First-principles data

[DFT (LDA)] tetragonal KBa2SbO (P4/mmm, tetragonal): volume = 28.6 Å³/atom
[hybrid DFT (HSE06)] ZnS (P3m1), -2% biaxial strain in the (11-20) plane: calculated VBM–CBM gap = 3.44 eV [expt.: unstrained ZnS (zincblende, F-43m): band gap = 3.7 eV (300 K)]